Computed values

[DFT-r2SCAN] cupric selenide in P-3m1, #164: formation energy = -0.21 eV per atom [measured: CuSe (α, P63/mmc): formation enthalpy = -39.5 kJ/mol (298.15 K, direct synthesis calorimetry)]
[r2SCAN+rVV10] Bi17Se2 in R-3m: bulk modulus = 36 GPa
[DFT-r2SCAN] CeNi2Zn3 in P6/mmm, #191: volume = 15.6 Å³ per atom
[DFT-r2SCAN] Mg13RuRh6Cu21In in R3, (0001) surface (remark: on the Mg6In side of (0001), next to Mg and Ru): energy of CH4's fragments side by side in r2SCAN = -0.20 eV
[DFT-HSE06] Ca4(CN2)N2 in Pnma, #62: volume = 15.6 Å³ per atom
[DFT-r2SCAN] BaSi4O9 in C2/m, #12, (100)-oriented surface: surface energy = 0.53 J/m²
[r2SCAN+U+rVV10] MoB2O6 in P2/c, #13: shear modulus = 35 GPa, Young's modulus = 83 GPa
[r2SCAN+rVV10] Rb4CdW2O6F6 in R-3m, #166: bulk modulus = 39 GPa